{"formula": "CaNiBN", "sg": "P4/nmm", "xc": "phonons alone in r2SCAN, at 300 K", "electron λ_mfp (300 K, r2SCAN) [nm]": 11.3}
{"formula": "MgTi2O2(PO4)2", "sg": "P-1", "xc": "r2SCAN", "total magnetic moment per atom [μ_B/atom]": 0.00}
{"formula": "LaOS", "sg": "Cmce", "xc": "HSE06", "theoretical Eg (direct) [eV]": 3.07}
{"formula": "Ac2Rh3Zn", "sg": "R-3m", "xc": "PBE", "theoretical band gap [eV]": 0.00}